Simulation summary

Crystal & Symmetry & System & Method & Result \\
\hline
alpha-Al$_2$O$_3$ & R-3c, No. 167 & Hg$_{\mathrm{Al}}$, charge +2, spin 1/2, about C1 symmetry, nucleus: Al with 6 O at 1.84 to 1.99 Å, 1.87 Å from the atom with the most spin & HSE06 hybrid DFT & e²qQ/h of ²⁷Al -1.73 MHz; electric field gradient asymmetry parameter 0.89; net spin within the atom's Voronoi cell -0.002 electrons; integrated s spin density inside the atomic PAW sphere -0.001 electrons; p-orbital spin population in the atom's PAW sphere -0.001 electrons \\
2H-AlN & - & Li$_{\mathrm{Al}}$–S$_{\mathrm{N}}$ complex, charge +1, spin 1, about Cs symmetry, nucleus: Al with 4 N at 1.86 to 1.93 Å, 1.93 Å from the atom with the most spin, mean of 2 alike & HSE06 hybrid DFT & e²qQ/h of ²⁷Al 7.75 MHz; electric field gradient asymmetry parameter 0.15; net spin within the atom's Voronoi cell 0.004 electrons; integrated s spin density inside the atomic PAW sphere -0.002 electrons; p-orbital spin population in the atom's PAW sphere -0.002 electrons; integrated d spin density inside the atomic PAW sphere 0.005 electrons \\